Simulation summary

compound & space group & functional & formation enthalpy [eV per atom] \\
\hline
half-Heusler hafnium nickel tin & F-43m, cubic & r2SCAN meta-GGA & -0.69 \\
NaP3 & R-3m, rhombohedral & DFT (PBEsol) & 0.31 \\